The recoil ejection of HfCl from the surface of initially bare amorphous HfO2, then modified (O replaced by 2 Cl: 0.8 per nm²) (kick along the outward normal to the group HfCl as a whole with ligands that it shared with its neighbours, which has 5 Hf-O and 1 Cl-Hf bonds to the surface and whose Hf lies 1.50 Å below the highest atom, 1.19 nm² cell at 0 K, one trajectory after a recoil of 20.46 eV, the departing fragment being the kicked atoms with any ligands that hung on them, less any that have broken away) was studied in r²SCAN molecular dynamics (remark: a learned potential made the glass), where its kinetic energy of the leaving fragment in the normal direction, t = 13.7 fs equals 18.21 eV, its kinetic energy of the leaving fragment in the normal direction, t = 25.08 fs equals 15.87 eV, its kinetic energy of the leaving fragment in the normal direction, t = 39.47 fs equals 13.37 eV, its kinetic energy of the leaving fragment in the normal direction, t = 53.89 fs equals 11.50 eV, its kinetic energy of the leaving fragment in the normal direction, t = 69.73 fs equals 9.86 eV and its kinetic energy of the leaving fragment in the normal direction, t = 89.2 fs equals 6.58 eV.